Calculated properties

formula; symmetry; system; functional; remark; result
Mn5Ta4V; P4/mmm, tetragonal; +2% biaxial strain in the (001) plane, other dimensions held; r2SCAN; -; "mean nearest-neighbour distance 2.635 Å; shortest Ta–X distance (X in the first shell) 2.655 Å; longest Ta–X distance (X = first-shell neighbor) 3.072 Å"
Ag2CuSbTe4; I-42m, tetragonal; -; MACE-MPA-0 (machine-learned potential); -; bulk elastic modulus 37 GPa
ordered Ta0.2Nb0.8N; R-3m, rhombohedral; -; PBEsol; -; volume per atom 10.5 Å^3/atom
Hf3S5Se3Sn; P3m1, trigonal; -; r2SCAN; doubtful: it includes the strain energy of another functional's geometry; formation energy from the elements -1.43 eV/atom